DFT results

compound	system	theory	Ru-I distance at the transition state (a bond that the reaction forms) [Å]	Ru-I distance at the transition state (a bond that the reaction breaks, shortest of 3) [Å]	Ru-I distance at the transition state (a bond that the reaction breaks, longest of 3) [Å]	lower bound on the transition state's imaginary frequency [cm-1]
I-covered Ru(0001) (4.0 I atoms per nm² on the terrace)	etch step *RuI + *I → RuI2(g) (the Ru is an adatom, and takes I from the terrace), 1.01 nm² slab cell	r2SCAN+rVV10	3.09	2.71	3.49	41